| compound | symmetry | case | theory | remark | formation energy [eV] |
|---|---|---|---|---|---|
| ZrIrGa2 | Cmcm, orthorhombic | neutral Ga antisite on the Ir site, 32-atom supercell, elemental reference states | GGA-PBEsol | doubtful | 0.8 |